DFT results

Calculations on the reaction N-H* + HfCp(NMe2)3 → N-Hf(C5H5)(NMe2)2* + HNMe2 (HfCp(NMe2)3 = (cyclopentadienyl)tris(dimethylamido)hafnium) at a full inhibitor layer of butanal (bound by butanal → C4H8O*; 0.9 per nm²) on a-Si$_{3}$N$_{4}$ with 4.3 NH$_{2}$/nm² and 4.3 NH/nm² (A = 1.16 nm² per cell) with r2SCAN+rVV10 (remark: one patch of a glass that a learned potential made; the slab has a lower form) yield a Bader charge on the reacting H atom in the transition state of 0.48 e and a Bader charge on the reacting Hf atom in the transition state of 2.38 e.

Calculations on the reaction O-H* + TiCl4 → O-TiCl3* + HCl on methylated amorphous SiO2 (a model of SiOCH), with 2.8 Si-CH3 and 1.4 OH per nm² (1.45 nm² cell) with r2SCAN+rVV10 (remark: one patch of a glass that a learned potential made; the slab may have a lower form) yield a Bader charge on the reacting H atom in the transition state of 0.52 e, a Bader charge on the reacting Ti atom in the transition state of 2.11 e and a Bader charge on the reacting Cl atom in the transition state of -0.56 e.